Simulation summary

1. single Os atom adsorbed on the pristine β-Si3N4(0001) surface: r2SCAN+rVV10 (remark: this method missed its lab check on barriers; the surface is metastable, as it has a lower form) lowest-barrier direction's hop activation energy 2.941 eV
2. intermediate minimum on the potential energy surface for the gas-phase ligand exchange AlF3 + SnCl4 → AlClF2 + SnCl3F, singlet state, after bond formation but before bond cleavage: ωB97X-D3(BJ) d(Al–F) for the bond broken by the reaction 1.72 Å, Mayer bond order of the Al–F bond broken in the reaction 0.79, d(Sn–Cl) for the bond broken by the reaction 2.43 Å, Mayer bond order of the Sn–Cl bond broken in the reaction 0.67, r_Al–Cl (bond formed during the reaction) 2.29 Å, Mayer bond index of the Al-Cl bond that the reaction creates 0.62